* Ba3GeO5 [No. 140]: LDA unit-cell edge length a 7.136 Å, lattice parameter c 11.49 Å
* O3-NaCrO2 [R-3m], neutral Cr vacancy, 28-atom cell: r2SCAN (remark: not the ground state) total spin moment m_s of the cell 15 Bohr magnetons, largest on-site spin moment 2.557 Bohr magnetons
* Hf4ZrCN4 [No. 160]: SCAN near-Fermi-level density of states (DOS, window half-width ≈ 0.4 eV) 0.283 states/eV per atom
* LuGa3 [Pm-3m], (111) surface, 4.8 Å film: r2SCAN avg. NN distance r_NN 2.663 Å, slab thickness between the outermost nuclei 2.563 Å, smallest interatomic separation 2.610 Å
* Cd8S7Se [Cmmm], neutral Cd vacancy (site 4 of 4), 32-atom cell: LDA (remark: doubtful) total spin moment m_s of the cell 0.333 Bohr magnetons, largest on-site spin moment 0.048 Bohr magnetons
* niobium phosphide NbP [No. 187], (11-20) surface, 8.2 Å film: PBEsol near-Fermi-level density of states (DOS, window half-width ≈ 0.2 eV) 0.510 states/eV per atom
* Tl4Al4P4Sb3As [P3m1]: PBE near-Fermi-level density of states (DOS, window half-width ≈ 0.4 eV) 0.199 states/eV per atom
* LaNiBN [P4/nmm], (001) surface, 22.4 Å film: PBE surface energy 0.82 J/m²